With r2SCANh, we obtain for β-Zn2BaAs2 a magnetization M of 0.0 μB per atom. Calculations on Ru4Ti8Cu9La2O36 [Immm] with r²SCAN yield a formation energy from the elements of -2.1 eV/atom. With r²SCAN, we obtain for BiPtRh2Mg2 [P4/nmm] a ρ of 9.72 g/cc, a decomposition energy (negative if stable) of 150 meV per atom, a crystal binding energy relative to isolated atoms of 4.12 eV/atom and a N(EF) of 0.39 per eV per atom. With r²SCAN, we obtain for CuLuO2 [R-3m] a cell volume per atom of 14 Å³ per atom. With r²SCAN, we obtain for Pb4PtIr3O13 [R3m] a ρ of 11.05 g/cc, a decomposition energy (negative if stable) of -5 meV per atom, a crystal binding energy relative to isolated atoms of 4.66 eV/atom and a N(EF) of 0.30 per eV per atom. Calculations on Cs3H8S3Se2Br [Cm] with HSE06 yield a cell volume per atom of 29 Å³ per atom. Calculations on Hf2TiC2 [C2/m] with r²SCAN yield a cell volume per atom of 14 Å³ per atom. Calculations on Cu7Mg6 [R-3m] with r²SCAN yield a bulk modulus of 84 GPa.